Simulation summary

We ran PBEsol on Ti2CSn MAX phase (remark: doubtful: the result may have an error that comes from the set-up or the analysis) and found that its phonon resistivity ρph parallel to c at T = 300 K is 24.14 uOhm cm. When trigonal intermetallic Ag3Ga (P-3m1) is calculated with PBEsol, the phonon resistivity ρph parallel to c at T = 300 K is 5.644 uOhm cm, the electron-phonon interaction constant lambda is 0.378 and the electronic MFP λe (T = 300 K) is 17.47 nm. When hcp Zn (P63/mmc) is calculated with r2SCAN, the phonon resistivity ρph parallel to c at T = 300 K is 11.86 uOhm cm, the electron-phonon interaction constant lambda is 0.711 and the electronic MFP λe (T = 300 K) is 10.70 nm. Measurements on it find a resistivity of 6 μΩ cm (along c, heading says room temperature, text says near 0 C) and an electron–phonon coupling constant of 0.38 (by McMillan's formula, from measured Tc with mu* = 0.13). We ran PBEsol on D022 TiAl3 (remark: doubtful) and found that its phonon resistivity ρph parallel to c at T = 300 K is 10.47 uOhm cm and its electron-phonon interaction constant lambda is 0.161. Measurements on TiAl3 (I4/mmm) find a resistivity of 20 μΩ cm (film, approximate value).